DFT results

C16H6N4O4 (P2_1, monoclinic), at p = 6 GPa / r2SCAN+D3(BJ) / longest distance from O to its first shell of neighbours: 1.228 Å / change in volume: -17.80 %
SiO2 (silica) (Ama2, orthorhombic), at p = 4 GPa / HSE06 hybrid DFT / longest distance from O to its first shell of neighbours: 1.610 Å / change in volume: -12.12 %
SrPbHf2O6 (Imm2, orthorhombic) / HSE06 hybrid DFT / longest distance from O to its first shell of neighbours: 2.084 Å
SrWO4 (P2/c), +3% uniaxial strain along [001] / DFT (PBEsol) / longest distance from O to its first shell of neighbours: 1.914 Å / mean transverse strain: -1.228 %
C6H12N2O8 (P-1, triclinic), at p = 4 GPa / HSE06+D3 / longest distance from O to its first shell of neighbours: 1.260 Å / change in volume: -14.90 %
double perovskite NaLa2TaO6, -1.5% isotropic strain within the (001) plane / HSE06 hybrid DFT / longest distance from O to its first shell of neighbours: 1.996 Å / strain normal to the (001) plane: 1.805 %
orthorhombic antiperovskite Ca3SiO (Pnma, orthorhombic), +0.5% isotropic strain within the (010) plane / HSE06 hybrid DFT / longest distance from O to its first shell of neighbours: 2.378 Å / strain normal to the (010) plane: -0.193 %
WTeO6 (Cmmm, orthorhombic), +0.8% isotropic strain within the (100) plane / r2SCAN meta-GGA / longest distance from O to its first shell of neighbours: 1.922 Å / strain normal to the (100) plane: -0.253 %
C18H8N4O2 (C2/m, monoclinic), at p = 6 GPa / HSE06+D3 / longest distance from O to its first shell of neighbours: 1.228 Å / change in volume: -17.94 %
CdMgZn3O5 (P1), -1.2% uniaxial strain along [010] / HSE06 hybrid DFT / longest distance from O to its first shell of neighbours: 2.195 Å / mean transverse strain: 0.431 %
FeSeO (P2_1/c, monoclinic), at p = 15 GPa / HSE06 hybrid DFT / longest distance from O to its first shell of neighbours: 2.057 Å / change in volume: -7.967 %
γ-tellurium dioxide, uniaxial [001] strain of -2% / HSE06 hybrid DFT / longest distance from O to its first shell of neighbours: 2.063 Å / mean transverse strain: 0.515 %
titanium dioxide-B, uniaxial [100] strain of -0.5% / r2SCAN meta-GGA / longest distance from O to its first shell of neighbours: 2.129 Å / mean transverse strain: 0.157 %